First-principles data

compound & case & method & remark & result \\
\hline
amorphous In2O3 & In atom (bonded to 5 O; to 6 O without the defect; 3.18 Å from the defect) at an O vacancy holding two H (charge 0; as two H on metals; the missing O was bonded to 4 In; nearest metals In at 2.1 Å, In at 2.4 Å, In at 2.7 Å, In at 2.8 Å and In at 3.5 Å) & r²SCAN & not checked against measurements; a learned potential made the glass; includes a lasting rearrangement of the glass; with the core hole its sign may differ & initial-state In 1s core-level binding energy shift relative to the In average in the defect-free film 0.54 eV; initial-state indium 1s core-electron binding energy minus that of the same atom without the defect 0.06 eV \\
unimolecular decomposition HfF2(NH2)⁻ → F + HfF(NH2)⁻ in vacuum & - & ωB97M-V//ωB97X-D3(BJ) & not checked against measurements & dissociation energy D_0 7.09 eV \\
cyclo[C(CH2CH3)(SiH)CHCHCHCH] adsorbed on Ni/Si-terminated NiSi(010) (axes b < a < c) & - & rev-vdW-DF2 & this method missed its lab check & ΔEf (vs. CH4(g), SiH4(g), H2(g)) 4.74 eV \\
second intermediate along the H3PO4-mediated Si–N hydrolysis pathway of an aqueous Si(NHSiH3)2(OH)-NHSiH3 cluster representing Si3N4 & 3 further explicit waters, etchant at 1 mol/L, associative path; at this point: adduct & B3LYP-D4/C-PCM & - & Si–N_LG distance (LG: leaving group) 1.857 angstrom \\
MoCp2Cl adsorbed on Mo(110) & - & rev-vdW-DF2 & some starts fell apart, so it may be short-lived & shortest Mo-Mo bond length at the adsorbate/surface interface 2.43 angstrom; shortest C-Mo distance (adsorbate C, surface Mo) 2.19 angstrom; shortest Cl-Mo distance (adsorbate Cl, surface Mo) 2.55 angstrom; length of the longest Mo-C bond within the adsorbed species 2.54 angstrom; longest carbon-carbon bond length in the adsorbate 1.51 angstrom; molybdenum–chlorine bond length in the adsorbate 2.93 angstrom \\
the gas-phase dissociative electron attachment e⁻ + SeCl(OiPr) → SeCl + OiPr⁻ & - & B2GP-PLYP-D3(BJ)//ωB97X-D3(BJ) & not checked against measurements & thermodynamic energy threshold E_thr at 0 K 0.66 eV \\
cyclo[CH2CH2CH2CH2CH2CH] adsorbed on Si-terminated C54-TiSi2(111) & - & optB88-vdW//rev-vdW-DF2 & the same calculation in rev-vdW-DF2 missed its lab check & reaction energy of formation from gaseous CH4 and gaseous H2 3.71 eV \\
amorphous InGaZnO4 cooled from the melt at 3 K/ps & In atom (bonded to 5 O; 3.73 Å from the defect) at an O vacancy (charge +2; the missing O was bonded to 3 Ga; nearest metals Ga at 1.7 Å, Ga at 2.1 Å, Ga at 2.7 Å, Ga at 2.7 Å and In at 3.3 Å) & r²SCAN & not checked against measurements; a learned potential made the glass; includes a lasting rearrangement of the glass; without the cell's charged background, about 0.2 eV higher per unit of positive charge; with the core hole its sign may differ & initial-state In 1s core-level binding energy shift relative to the In average in the defect-free film 0.05 eV; initial-state indium 1s core-electron binding energy minus that of the same atom without the defect 0.04 eV \\
surface species AlH2(Me-amd) on aluminum/cobalt-terminated CoAl(110) & Me-amd: N,N'-dimethylacetamidinate & r2SCAN+rVV10//rev-vdW-DF2 & the same calculation in rev-vdW-DF2 missed its lab check; the slab's lower magnetic state isn't used & adsorption energy, with more negative values meaning stronger binding -4.25 eV; formation energy referenced to solid Al and gas-phase CH4, NH3 and H2 0.51 eV \\
Cl-covered Al(111) at a coverage of 4.8 Cl atoms/nm², starting from the clean surface & reaction 1/2 Cl2(g) → Cl(surface), A = 0.83 nm² per surface cell & RPBE//r2SCAN+rVV10 & r2SCAN+rVV10 missed its lab check; a rebuilt layer, which a real surface needn't reach & mean ΔE_rxn from zero up to this coverage -1.89 eV; mean reaction energy between 3.6 nm⁻² and this coverage -2.19 eV \\
ion-pair production in the gas phase (e + FeBr(CO) → Fe(CO)⁺ + Br⁻ + e) & - & PBE0-D3(BJ)//ωB97X-D3(BJ) & not checked against measurements & thermodynamic energy threshold E_thr at 0 K 7.73 eV \\
F-substituted anatase TiO2(101), with 2.6 O/nm² of the initially bare surface replaced by 2 F per O & A = 1.16 nm² per surface cell & r2SCAN+rVV10 & - & avg. Bader partial charge, added F on 2 Ti -0.71 e; d_F-Ti (avg.), added F bound to 2 Ti 1.985 angstrom \\
bare WC(0001), ending in W & recoil ejection of C from the surface, C atom 1.35 Å below the topmost atom, with 6 C-W bonds to the surface, recoil along the outward surface normal, 0.88 nm² cell, 0 K & RPBE on r2SCAN geometries & not checked against measurements & single-point removal energy of neutral C with no geometry optimization 9.75 eV \\
the gas-phase ion-pair formation e⁻ + AlMe3(SMe2) → AlMe3⁻ + Me2S⁺ + e⁻ & - & r2SCAN-D4//ωB97X-D3(BJ) & not checked against measurements & thermodynamic energy threshold E_thr at 0 K 9.09 eV \\
gas-phase dissociation InMe2(StBu) → InMe2 + StBu & - & r2SCAN-D4//ωB97X-D3(BJ) & not checked against measurements & bond dissociation energy at 0 K 3.07 eV \\
Ge in place of one Co atom 0.7 Å below the Si-terminated CoSi2(111) surface & Ge relaxes off the site & rev-vdW-DF2 & - & Ge z-coordinate relative to the top atoms of the clean slab (positive towards vacuum) 0.17 angstrom; shift of Ge from its lattice site 0.85 angstrom; r(Ge–nearest Si) 2.43 angstrom; Bader charge on Ge -0.40 e; maximum atomic displacement d_max in the host 0.30 angstrom \\